DFT results

Within DFT-HSE06, MgLaNi₂As₂ [P3̄m1, No. 164] (remark: without LO-TO splitting) is found to have a highest optical phonon frequency at Γ of 280 cm^-1.
Within HISS, KYSSe [R3m] (remark: without LO-TO splitting) is found to have a highest optical phonon frequency at Γ of 266 cm^-1.
Within DFT-r2SCAN, BaCaSnO₄ [Cmcm, No. 63] (remark: without LO-TO splitting) is found to have a highest optical phonon frequency at Γ of 775 cm^-1.
V4GaGe [P4/mmm] (+1% biaxial strain in the (001) plane) was studied in SevenNet-l3i5 (machine-learned potential) (remark: without LO-TO splitting), where its highest optical phonon frequency at Γ equals 299 cm^-1.
Ni₃Sb [Pm3̄m, No. 221] was studied in DFT-HSE06 (remark: without LO-TO splitting), where its highest optical phonon frequency at Γ equals 254 cm^-1.
Within r²SCAN+D3(BJ), downeyite (selenious anhydride) (remark: without LO-TO splitting) is found to have a highest optical phonon frequency at Γ of 943 cm^-1.
HgGa4As4S [R3m] was studied in DFT-r2SCAN (remark: without LO-TO splitting), where its highest optical phonon frequency at Γ equals 356 cm^-1.
Within DFT-r2SCAN, BaAl₂Se₂Te₂ [Cccm, No. 66] (remark: without LO-TO splitting) is found to have a highest optical phonon frequency at Γ of 402 cm^-1.